Computed values

Hf2ScZr4 (R-3m)
functional: DFT (PBEsol)
lowest zone-center optical phonon frequency (negative if imaginary): 28.85 1/cm

Cr2NiS4 (Fd-3m), neutral vacancy on the S sublattice, 28-atom simulation cell
functional: PBEsol+DMFT
largest lasting magnetic moment of any d shell in the paramagnetic regime: 2.848 Bohr magnetons
maximum equal-time d-shell moment: 3.165 Bohr magnetons

Co4FeMn5 (P4/mmm)
functional: optPBE-vdW
magnetic moment: 1.92 μB/atom

AlMoNiW5 (Pmm2)
functional: DFT (LDA)
theoretical bandgap energy: 0.00 eV